We ran r2SCAN on r2SCAN+rVV10 geometries on a Cl atom (bonded to 3 Cu of the surface; one of 2 alike) of the adsorbed product of the step MoCl4* → MoCl3* + Cl* (earlier: MoCl5 dissociates at its bond to Cl) on bare Cu(111) (coverage 1.14 per nm²) (remark: the product may have lower forms) and found that its Bader charge of Cl (ground state) is -0.53 e, its Bader charge of Cl (with the core hole, counting its charge) is -0.02 e and its adsorbate's gain of Bader electrons with the core hole (which overstates the charge transfer) is 0.61. When B2H6 adsorbed on bare β-Si3N4(0001) (coverage 0.67 per nm², intact) is calculated with RPBE-D3//r2SCAN+rVV10 (remark: not checked against measurements; the surface is metastable, as it has a lower form; at best metastable, as a reacted form is lower in r2SCAN+rVV10), the adsorption energy (negative if bound) is -0.72 eV. When the reaction AlHMe2 → AlMe2* + H* (dissociative adsorption) on clean W(110) (1.13 nm² cell) is calculated with RPBE//r2SCAN+rVV10 (remark: not checked against measurements), the adsorption energy before reaction (negative if bound) is -1.86 eV, the reaction energy (from the separated reactants to the product) is -1.91 eV and the reaction energy (from the separated reactants to the product, at the best site found) is -1.98 eV. We ran r²SCAN on an Au atom occupying a Nb lattice site in ferroelectric lithium niobate (remark: this charge state isn't settled) and found that its Bader charge of the Au atom (defect charge +4) is 1.70 e, its Bader charge of the Au atom (defect charge +3) is 1.86 e, its Bader charge of the Au atom (defect charge +2) is 1.83 e and its Bader charge of the Au atom (defect charge +1) is 1.83 e. When Hf(MeCp) adsorbed on Hf/N-terminated HfN(100) is calculated with rev-vdW-DF2, the net Bader charge on the adsorbate is 0.22 e, the work function change on adsorption (one adsorbate per 1.03 nm²) is 0.54 eV and the highest harmonic wavenumber of the adsorbate is 3150 cm-1. When the reaction cyclo[C(CHCH2)CHCHCHCH]* → cyclo[C(CHCH)CHCHCHCH]* + H* on Al-terminated Ni2Al3(10-11) is calculated with r2SCAN+rVV10//rev-vdW-DF2 (remark: the same calculation in rev-vdW-DF2 missed its lab check), the activation barrier from the adsorbed reactant is 1.85 eV. We ran PBEsol on HSE06 geometries on a Hf atom occupying a Ge lattice site paired with an O-site vacancy in α-quartz germania (charge +1, spin 1/2, about C1 symmetry, nucleus: O with 2 Ge at 1.74 to 1.75 Å, 3.36 Å from the atom with the most spin) (remark: this charge is never the stable one) and found that its isotropic ¹⁷O hyperfine coupling a is -7.43 MHz, its axial ¹⁷O hyperfine coupling b (A∥ = a + 2b) is -0.72 MHz, its quadrupole coupling eQVzz/h of ¹⁷O is -7.24 MHz and its net spin on the atom (in its Voronoi cell) is 0.012 electrons. We ran PBEsol on r2SCAN geometries on C on O's site (1.5 Å outside the electrode's outer plane; nearest its centre are C at 0.0 Å, W at 2.0 Å and W at 2.1 Å) in a stack of monoclinic HfO2(010) between W(110) electrodes with 5.6 more O per nm² (remark: atoms' shifts narrowly missed their lab check; one small model of the interface) and found that its initial-state Hf 4f binding-energy shift caused by the defect (one atom 3.6 Å from the defect's centre) is -0.14 eV and its initial-state O 1s binding-energy shift caused by the defect (one atom 3.7 Å from the defect's centre) is -0.10 eV. We ran finite-field PBEsol on those unreacted Ge-H bonds that were held in place (15 per cell) around the step GeH3* → GeH* + H2(g) (at the two atoms of one dimer (Ge-GeH3 and Ge-H)) on Ge(001)-(2×1) surface terminated with hydrogen except at the reaction site (2.6 nm² cell) (remark: not checked against measurements; each bond is taken as a local mode) and found that its summed infrared intensity of their stretches (before the step, field normal to the surface) is 327 km/mol. We ran LC-ωPBE-D3(BJ)/SMD//B3LYP-D4 on the In–O scission reaction between HF and a water-solvated indium silicate cluster (In(OH)2(H2O)-OSi(OH)3) (3 further explicit waters, etchant at 1 mol/L, a path on which the metal first binds the new group) (remark: this method missed its lab check; includes the metal's uptake of water; the metal may hold too few waters; forms with a further bridge, which can be much lower, were left out) and found that its Gibbs energy of the reactant complex relative to the separated reactants (25 °C) is -49.5 kJ/mol. When a S atom occupying an O lattice site paired with a Zn atom occupying a Ga lattice site in beta-gallium(III) oxide in C2/m (charge 0, spin 1/2, on the Ga site with 4 O at a mean 1.84 Å and the O site with 3 Ga at a mean 1.91 Å, about Cs symmetry, nucleus: O with 3 Ga at 1.84 to 1.95 Å, 2.89 Å from the atom with the most spin, mean of 2 alike) is calculated with r2SCAN on HSE06 geometries (remark: this charge is never the stable one; in a test radical the isotropic part was over 25% off the all-electron value), the isotropic ¹⁷O hyperfine coupling a is -14.8 MHz and the axial ¹⁷O hyperfine coupling b (A∥ = a + 2b) is -8.26 MHz. We ran r2SCAN+rVV10 on As-substituted zinc blende Al0.75Sc0.25N (8.33% of anion sites) (stress-free, one quasi-random Al36Sc12N44As4 cell) (remark: the same calculation in HSE06 missed its lab check) and found that its computed band gap (counting any defect levels) is 1.99 eV.